N<sub>2</sub>(ads) on Ir(111) (1.9 CH3C5H4/nm² preadsorbed), 1.61 nm² cell
functional: optB88-vdW//rev-vdW-DF2
remark: the same calculation in rev-vdW-DF2 missed its lab check on clean surfaces
adsorption energy E<sub>ads</sub> (negative = bound): -0.57 eV

MoF<sub>6</sub> on Al/Mo(321) at an Al precoverage of 5.4 atoms/nm², 1.11 nm² cell
functional: optB88-vdW//rev-vdW-DF2
remark: the same calculation in rev-vdW-DF2 missed its lab check on clean surfaces
adsorption energy E<sub>ads</sub> (negative = bound): -3.54 eV